{"formula": "cubic ReO3", "sg": "Pm-3m", "case": "at 20 GPa", "xc": "PBE", "mean Fermi velocity [10⁵ m/s]": 9.308}